Simulation summary

## In3PAs2 in I-4m2, neutral arsenic-site vacancy, under -1.5% of biaxial strain in the (001) plane, 30-atom cell, from the pure elements
SevenNet-0+D3(BJ) (machine-learned potential) results
energy of formation: 1.27 eV

## MgZnSe2 in P3m1, As substituting for Se (next to 1 Mg and 3 Zn), under -0.8% of biaxial strain in the (0001) plane, 1 in 18
PBE results
remark: doubtful: it includes the strain energy of another functional's geometry
substitutional energy: 2.31 eV

## HfCoNiSi2 in I-4m2, Cu substituting for Si, 1 in 10
r2SCAN+rVV10 results
electronic DOS in a window of about ±0.4 eV centered on the Fermi energy: 0.484 states/eV per atom
spin polarization P close to the Fermi level: 10.40 %
largest atomic spin magnetic moment: 0.843 μ_B

## TiSiO4 in Cmmm, (010) surface, 12.6 Å film
vdW-DF-cx results
VBM depth below vacuum: 7.67 eV